Simulation summary

With PBE0, we obtain for zinc-blende Si0.5Ge0.5 a theoretical direct gap E_g,dir of 3.365 eV. With PBE0, we obtain for orthorhombic Al2S3 (Imm2) a theoretical direct gap E_g,dir of 3.817 eV. Experimentally, Al2S3 (P61) has a band gap of 4.1 eV. Calculations on cubic SnS2 (Fd-3m) (sheared by +3.6% between the [001] and [110] axes) with HLE16 yield a theoretical direct gap E_g,dir of 1.799 eV. In the lab, unstrained SnS2 (CdI2 type (C6), P-3m1) shows a smallest direct gap of 2.88 eV (direct transition, optical absorption). Calculations on orthorhombic LiSnNO (Pmmn) with HSE06 yield a theoretical direct gap E_g,dir of 2.367 eV. Calculations on trigonal BeCd5Te6 (P3m1) with HSE06 yield a theoretical direct gap E_g,dir of 1.694 eV. Calculations on rhombohedral AgGaSTe (R3m) with HSE06+D3(BJ) yield a theoretical direct gap E_g,dir of 1.060 eV. With HSE06, we obtain for tetragonal CuAgB2Se4 (I-4) (+0.5% (001) biaxial strain) a theoretical direct gap E_g,dir of 2.639 eV, a strain energy E_s of 0.281 meV atom⁻¹ and a half-trace of the in-plane stress tensor (compression negative) of 0.513 GPa. With rVV10, we obtain for triclinic C6H10Cl4N4Pd (P-1) a theoretical direct gap E_g,dir of 1.746 eV. Calculations on rhombohedral InTlF6 (R-3) with DD-r²SCANH yield a theoretical direct gap E_g,dir of 7.023 eV. Calculations on monoclinic Cd3Hg3TeS3Se2 (Cm) with HSE06 yield a theoretical direct gap E_g,dir of 0.483 eV. With LDA, we obtain for rhombohedral AgBiTe2 (R3m) a theoretical direct gap E_g,dir of 0.617 eV. Experiment gives AgBiTe2 (rocksalt (B1), Fm-3m) a band gap of 0.3 eV. Calculations on Ba2ZnWO6 (Fm-3m) with r2SCAN yield a theoretical direct gap E_g,dir of 3.498 eV. With rVV10, we obtain for Sn2GeZnS4 (Pm) a theoretical direct gap E_g,dir of 0.659 eV. With PBE0-1/3, we obtain for triclinic Au2Mo2O7 (P-1) a theoretical direct gap E_g,dir of 3.420 eV. With HSEsol, we obtain for trigonal Cd2PbSe2Te (P3m1) (at the lattice parameters of Cd2HgSe2Te) a theoretical direct gap E_g,dir of 1.539 eV and a median of the energy distribution of optical transitions of 4.532 eV. Calculations on Pb6CdS7 (I4/mmm) (+1% biaxial strain in the (001) plane) with HSE06 yield a theoretical direct gap E_g,dir of 1.291 eV.